DFT results

[AMSET without the carriers' screening of phonons (r2SCAN's bands fitted to HSE06's, with spin-orbit coupling)] CuZn2InSe4 (space group I-42m): thermoelectric power from AMSET for 10¹⁹ electrons/cm³ at 900 K = -188 μV/K, inverse electron lifetime due to polar phonons in the impurity-free crystal at 900 K = 76.9 per ps, polar optical phonon (POP) fraction of intrinsic electron scattering at 900 K = 94 %